First-principles data

At the r²SCAN level, SrNH (Pnma) shows an electric field gradient Vzz at Sr of 4.79 ×10²¹ V/m², a ηQ(Sr) of 0.13, a Sr quadrupolar coupling constant CQ (absolute value) of 35.3 MHz, a max. NQR freq. (Sr) of 5.88 MHz, an electric field gradient Vzz at N of 6.37 ×10²¹ V/m² and a ηQ(N) of 0.00.
According to r²SCAN+rVV10, K₃PbPu₃Se₈ (R3̄m) has an absolute local spin moment on Pu including SOC of 4.21 μ_B and a total spin moment (SOC included) of 12.58 μB per formula unit.
At the r²SCAN level, Na2Ni2PaS4 (C2/m) shows an effective mass of electrons along the crystallographic b axis of 0.81 m₀, an electron effective mass at 14° from [101] of 6.0 m₀ and an electron effective mass at 23° from [101̄] of 12 m₀.
At the r²SCAN level, Y2Cr4Si3C3 (C2/c) shows an Y 4d PDOS per atom integrated over occupied states of 2.2, a Cr 3d PDOS per atom integrated over occupied states of 5.0, a centre of gravity of the occupied Cr 3d states with respect to the Fermi energy of -2.50 eV, a Si 3p PDOS per atom integrated over occupied states of 2.9, a C 2p PDOS per atom integrated over occupied states of 3.2 and a centre of gravity of the occupied C 2p states with respect to the Fermi energy of -3.89 eV.